* gas-phase reaction Co(acac)2 → Co(acac)(CH3) + CH3C(O)CHCO, acac: acetylacetonate: PBE0-D3(BJ) (remark: a bond opens before this saddle, over an unknown barrier) imaginary frequency of the transition state (magnitude) 130 1/cm, transition-state C–C bond length for the bond being broken 2.596 angstrom, Co–O distance in the transition state, breaking bond 1.999 angstrom, forming Co-C bond distance at the TS 2.025 angstrom
* the gas-phase reaction Zr(NEt2)4 → ZrH(NEt2)3 + EtN=CHMe: PBE0-D3(BJ) imaginary frequency of the transition state (absolute value) 101 1/cm, d(C-H) of the breaking bond in the transition state 2.002 angstrom, d(Zr-N) of the breaking bond in the transition state 2.481 angstrom, transition-state Zr-H bond length (bond being formed) 1.952 angstrom
* gas-phase reaction MoO2Cl2 + H2 → MoO2HCl + HCl: PBE0-D3(BJ) imaginary frequency of the transition state (absolute value) 275 1/cm, rTS(H-H, breaking) 1.220 angstrom, d(Mo-Cl) of the breaking bond in the transition state 2.722 angstrom, transition-state Cl-H bond length (bond being formed) 1.396 angstrom, transition-state Mo-H bond length (bond being formed) 1.787 angstrom
* gas-phase reaction Al(iPr-amd)3 + H2O → Al(OH)(iPr-amd)2 + HiPr-amd, iPr-amd: N,N'-diisopropylacetamidinato: PBE0-D3(BJ) imaginary frequency of the transition state (absolute value) 125 1/cm, d(O-H) of the breaking bond in the transition state 0.999 angstrom, d(Al-N) of the breaking bond in the transition state 2.987 angstrom, transition-state N-H bond length (bond being formed) 1.668 angstrom, transition-state Al-O bond length (bond being formed) 2.876 angstrom
* gas-phase reaction Al(iPr-amd)(CH3)2 → Al(CH3)3 + CH3CH(CH3)NCNCH(CH3)CH3, iPr-amd: N,N'-diisopropylacetamidinate: PBE0-D3(BJ) (remark: a bond opens before this saddle, over an unknown barrier) imaginary frequency of the transition state (magnitude) 406 1/cm, transition-state C–C bond length for the bond being broken 2.152 angstrom, Al–N distance in the transition state, breaking bond 1.894 angstrom, forming Al-C bond distance at the TS 2.104 angstrom
* the gas-phase reaction MoCp(allyl)(CO)2 + NH3 → Mo(allyl)(NH2)(CO)2 + CpH: PBE0-D3(BJ) imaginary frequency of the transition state (absolute value) 968 1/cm, d(N-H) of the breaking bond in the transition state 1.514 angstrom, d(Mo-C) of the breaking bond in the transition state 3.622 angstrom, transition-state C-H bond length (bond being formed) 1.274 angstrom, transition-state Mo-N bond length (bond being formed) 2.083 angstrom
* gas-phase reaction Se(NHMe)2 → SeH(NHMe) + HN=CH2: PBE0-D3(BJ) imaginary frequency of the transition state (absolute value) 681 1/cm, d(C-H) of the breaking bond in the transition state 1.352 angstrom, d(Se-N) of the breaking bond in the transition state 2.442 angstrom, transition-state Se-H bond length (bond being formed) 1.764 angstrom
* the gas-phase reaction SnH3(NHMe) → SnH4 + HN=CH2: PBE0-D3(BJ) imaginary frequency of the transition state (absolute value) 1006 1/cm, d(C-H) of the breaking bond in the transition state 1.453 angstrom, d(Sn-N) of the breaking bond in the transition state 2.384 angstrom, transition-state Sn-H bond length (bond being formed) 1.920 angstrom
* gas-phase reaction Ti(NMe2)3(OEt) → TiH(NMe2)3 + MeCHO: PBE0-D3(BJ) imaginary frequency of the transition state (absolute value) 113 1/cm, d(C-H) of the breaking bond in the transition state 2.150 angstrom, d(Ti-O) of the breaking bond in the transition state 2.746 angstrom, transition-state Ti-H bond length (bond being formed) 1.772 angstrom
* gas-phase reaction Y(NMe2)3 → YH(NMe2)2 + MeN=CH2: PBE0-D3(BJ) imaginary frequency of the transition state (absolute value) 184 1/cm, d(C-H) of the breaking bond in the transition state 2.229 angstrom, d(Y-N) of the breaking bond in the transition state 2.404 angstrom, transition-state Y-H bond length (bond being formed) 2.082 angstrom
* gas-phase reaction La(OEt)3 + H2O → La(OH)(OEt)2 + EtOH: PBE0-D3(BJ) imaginary frequency of the transition state (absolute value) 736 1/cm, d(O-H) of the breaking bond in the transition state 1.209 angstrom, d(La-O) of the breaking bond in the transition state 2.411 angstrom, transition-state O-H bond length (bond being formed) 1.210 angstrom, transition-state La-O bond length (bond being formed) 2.449 angstrom
* gas-phase reaction GaCl2(NEtMe) → GaHCl2 + MeN=CHMe: PBE0-D3(BJ) imaginary frequency of the transition state (absolute value) 735 1/cm, d(C-H) of the breaking bond in the transition state 1.647 angstrom, d(Ga-N) of the breaking bond in the transition state 1.970 angstrom, transition-state Ga-H bond length (bond being formed) 1.700 angstrom
* gas-phase reaction ZnMeEt → ZnHMe + C2H4: PBE0-D3(BJ) imaginary frequency of the transition state (absolute value) 770 1/cm, d(C-H) of the breaking bond in the transition state 1.672 angstrom, d(Zn-C) of the breaking bond in the transition state 2.102 angstrom, transition-state Zn-H bond length (bond being formed) 1.663 angstrom
* gas-phase reaction SiH2(NMe2)2 + H2O → SiH(NMe2)2(OH) + H2: PBE0-D3(BJ) imaginary frequency of the transition state (absolute value) 1172 1/cm, d(O-H) of the breaking bond in the transition state 1.170 angstrom, d(Si-H) of the breaking bond in the transition state 1.748 angstrom, interatomic distance of the forming hydrogen-hydrogen bond in the transition structure 1.075 angstrom, transition-state Si-O bond length (bond being formed) 1.877 angstrom
* gas-phase reaction InMe2Cl + NH3 → InMeCl(NH2) + CH4: PBE0-D3(BJ) imaginary frequency of the transition state (absolute value) 1548 1/cm, d(N-H) of the breaking bond in the transition state 1.346 angstrom, d(In-C) of the breaking bond in the transition state 2.439 angstrom, transition-state C-H bond length (bond being formed) 1.407 angstrom, transition-state In-N bond length (bond being formed) 2.166 angstrom
* gas-phase reaction IrO2 → Ir + O2: PBE0-D3(BJ) imaginary frequency of the transition state (magnitude) 773 1/cm, shortest Ir-O distance in the transition state (breaking bond) 1.753 Å, longest Ir-O distance in the transition state (breaking bond) 1.946 Å, r‡(O–O), forming bond 1.76 angstrom